HfZr5GaSb2 (No. 38), biaxial ε_∥ = -3%, (001) plane; AM05; DOS within ~0.2 eV of E_F 0.349 states/eV per atom
Mn2CoGe (F-43m); GGA-PBEsol (remark: doubtful); formation enthalpy -0.20 eV per atom
MgK2SiTeSe3 (No. 8), at the lattice parameters of MgTl2SiTeSe3; r²SCAN (remark: doubtful); harmonic mean of the directional hole effective masses 0.799 m0
Rb2MgMnF6 (P4/mmm), +1.5% biaxial strain in the (001) plane, other dimensions held; DSH (remark: not the ground state); theoretical E_gap 9.26 eV
Sc8AsP5Te2 (No. 71); GGA-PBEsol; volume 19.8 Å³/atom
CIAs (No. 59); rev-vdW-DF2; volume 33.4 Å³/atom
V5S4 (I4/m), +2.4% biaxial strain in the (100) plane; TASK; DOS within ~0.2 eV of E_F 0.605 states/eV per atom
L12 CrPd3 (No. 221), biaxial ε_∥ = -0.8%, (001) plane; GGA-PBEsol; volume 14.1 Å³/atom
BaCaCdSb2 (No. 36), uniaxial [100] strain of +2%; GGA-PBEsol; volume 32.2 Å³/atom
Bi2Sb2STe5 (No. 160), uniaxial [11-20] strain of -1%; LDA; m_e* 0.20 m0
Ti3Pd2Ni2P4 (Pm); r²SCAN; D_calc 6.337 g/cm^3; ⟨d_NN⟩ 2.324 Å; unit cell dimension a 6.189 Å; cell length b 3.622 Å; c-axis lattice parameter 6.986 Å; angle β between the conventional lattice vectors a and c 90.23 °
LuPt2Ni (No. 123); GGA-PBEsol; single-crystal elastic constant C12 149.0 GPa; single-crystal elastic constant C13 149.0 GPa; single-crystal elastic constant C33 280.2 GPa; single-crystal elastic constant C44 103.5 GPa; maximum atom-resolved spin moment 0.322 μB; ν_H 0.301